Computed values

monoclinic ordered WSe0.25S1.75 (space group Cm, no. 8), (100) plane strained biaxially by -1.6% by PBE+D3(BJ) -> reciprocal of the direction-averaged inverse hole effective mass 0.732 m_e, energy difference ΔE with respect to the unstrained lattice 8.804 meV atom⁻¹, average of the two in-plane principal stresses (tension taken as positive) -4.982 GPa
tetragonal Pb2ZrSnO6 (space group P4mm, no. 99) by DFT-PBE (remark: doubtful) -> reciprocal of the direction-averaged inverse hole effective mass 1.211 m_e
cubic K2SeBr6 (space group Fm-3m, no. 225), -0.5% axial strain in the [110] direction by DFT-r2SCAN (remark: doubtful) -> reciprocal of the direction-averaged inverse hole effective mass 1.070 m_e
SnSiSe4 (space group C2), -1.5% biaxial strain in the (010) plane by DFT-PBE (remark: doubtful) -> reciprocal of the direction-averaged inverse hole effective mass 1.095 m_e
SnSi4Ge5 (space group I-4m2) by DFT-r2SCAN -> reciprocal of the direction-averaged inverse hole effective mass 0.137 m_e
tetragonal NaLaTa2O7 (space group P4/mmm, no. 123) by DFT-PBEsol -> reciprocal of the direction-averaged inverse hole effective mass 1.020 m_e
trigonal ordered MoS0.5Se1.5 (space group P-3m1, no. 164) by PBE+D3(BJ) -> reciprocal of the direction-averaged inverse hole effective mass 0.935 m_e
monoclinic ordered Mg0.25Cd0.5Zn0.25S (space group Pm, no. 6), under biaxial strain of +2.4% in the (001) plane, other dimensions fixed by DFT (LDA) -> reciprocal of the direction-averaged inverse hole effective mass 0.419 m_e, energy difference ΔE with respect to the unstrained lattice 12.35 meV atom⁻¹, average of the two in-plane principal stresses (tension taken as positive) 3.566 GPa
BiPO5 (space group Cc) by r2SCAN+D3(BJ)-ATM -> reciprocal of the direction-averaged inverse hole effective mass 2.346 m_e
InGa3Se4 (space group P3m1), -1% biaxial strain in the (0001) plane by PBEsol+D3 -> reciprocal of the direction-averaged inverse hole effective mass 0.194 m_e, energy difference ΔE with respect to the unstrained lattice 1.799 meV atom⁻¹, average of the two in-plane principal stresses (tension taken as positive) -1.116 GPa
orthorhombic ordered Sn0.25Ge0.5Si0.25O2 (space group Pmm2, no. 25) by DFT-r2SCAN -> reciprocal of the direction-averaged inverse hole effective mass 1.389 m_e, energy relative to the Imm2 ordering 2.040 meV atom⁻¹
rhombohedral WSTe (space group R3m, no. 160), under 2 GPa pressure by vdW-DF-cx -> reciprocal of the direction-averaged inverse hole effective mass 0.736 m_e